First-principles data

Formula, Space group, Case, Functional, Remark, Substitution energy [eV]
NaCl-type silver(I) chloride, -, "Ni_Ag defect, 1 in 16", optB88-vdW, doubtful: it includes the strain energy of another functional's geometry, 1.37
HfTaNb₂N₄, P3m1, "O_N defect (next to 3 Hf and 3 Nb), 1 in 16", DFT (PBEsol), -, -0.86
InGa2AsSb2, I-4m2, "Hf substituting for In, 1 in 5", DFT (r2SCAN), doubtful, 1.00
dolomite-type MgCdC₂O₆, -, "Li_Mg defect, 1 in 4", DFT (PBE), -, 3.28
SnGe3, P3m1, "P substituting for Ge (next to 1 Ge and 3 Sn), 1 in 27", PET-MAD-S 1.6 (machine-learned potential), -, -0.10
YSc₂InN₄, I4/mmm, "Ga_Sc defect, 1 in 8", DFT (PBE), -, 4.12
In₂AlAsSb₂, P3m1, "Pb_In defect (next to 1 As and 3 Sb), under +2% of biaxial strain in the (0001) plane (on the ordered crystal's own axes), 1 in 8", DFT (PBEsol), doubtful, 0.88
palladium diselenide (PdSe₂), Pbca, "Bi_Se defect, 1 in 16", DFT (r2SCAN), doubtful: it includes the strain energy of another functional's geometry, -0.15